[PBEsol] MoSi2 (space group No. 139), V_MoV_Si (remark: the same calculation in r2SCAN missed its lab check on diffusion in compounds; a lower path may exist; may not be converged with the cell's size): activation energy of diffusion, formation plus migration (in the basal plane, stoichiometric crystal at 300 °C) = 7.92 eV, activation energy of diffusion, formation plus migration (along c, stoichiometric crystal at 300 °C) = 8.89 eV